Computed values

| Crystal | Method | Remark | Result |
|---|---|---|---|
| B for Si in plane 2 (site 2, with 4 Si as neighbours) at a contact of amorphous Ni0.50Si0.50 on Si, sample 3 | HSE06 (our DFT code, unrelaxed, k points: 2) | - | energy change on segregation from the bulk -0.3 eV; change in electron Schottky barrier height 0.404 eV |
| Se for Ge in plane 5 (site 3, with 1 Ge and 3 Si as neighbours) at a contact of amorphous Ti0.33(Si,Ge)0.67 on Si0.5Ge0.5, sample 4 | r2SCAN | - | volume increase due to the dopant 6.44 Å³; energy remaining after the dopant is removed 0.0016 eV; magnitude of the residual volume change after removing the dopant 0.18 Å³ |
| As atom migrating along Si(0)–Si(II)–O in Si(001)–SiO2 interface model A (entry 32, 2.36 Å Si–Si bond, 142° Si–O–Si angle) strained by -1.2% | r²SCAN (VASP, relaxed, arrangements: 3, force limit: 0.02, mesh: 4) | - | reaction energy of the hop 0.320 eV |
| oxygen adsorbed on Nb(110) after dosing 1000 L O2 at 250 K | kinetic Monte Carlo on the mean of r²SCAN and BEEF-vdW | a bulk oxide is more stable | oxygen coverage 1 ML |
| oxygen adsorbed on Mo(110) after dosing 99 L O2 at 450 K | r²SCAN (VASP, runs: 64) | - | adsorption energy E_ads of the final O adatoms -3.79 eV; average oxygen chemisorption energy -4.10 eV |
| Sb for Si in plane 4 (site 1, with 4 Si as neighbours) at a contact of amorphous Mo0.33Si0.67 on Si, sample 2 | r²SCAN (our DFT code, on VASP's structure, spin orbit: False) | - | energy change on segregation from the bulk -0.5 eV; change in electron Schottky barrier height -0.747 eV |
| a (10-12) grain boundary in Ru, second form, with C in hole 3 and C for its roomy atom | r²SCAN (our DFT code, on a learned potential's structure, mesh ang: 45) | - | E_seg per defect -0.0300 eV; grain boundary energy 1.44 J/m^2 |
| (10-13) grain boundary in ruthenium with carbon filling interstice 1 and sulfur replacing the host atom at the open site | r²SCAN (our DFT code, on a learned potential's structure, coarse mesh) | - | E_seg per defect -1.10 eV; grain boundary energy -0.69 J/m^2 |